First-principles data

| Crystal | Case | Theory | Remark | Vertical defect level above the valence band edge of amorphous InGaZn₄O₇, charge state +1 to +2 [eV] | Relaxation energy after the vertical transition from charge +1 to +2 [eV] | Mass-weighted structural difference between the equilibrium geometries in charge states +2 and +1 [amu^½ Å] |
|---|---|---|---|---|---|---|
| an O vacancy near the interface of amorphous HfO2 on amorphous InGaZn4O7 | 0.6 Å into the amorphous InGaZn4O7 from interface 1, at a site bonded to 1 Ga + 1 Hf + 1 Zn | HSE06 | one site in one model; one charge is only metastable; the glass itself may hold the carrier; a nearby site is lower; a lower state of another sort isn't counted; includes a wider rearrangement of the stack; not converged with the cell's size; a lower structure may be missing; this method missed its lab check; includes rebonding | 1.54 | 1.89 | 31.6 |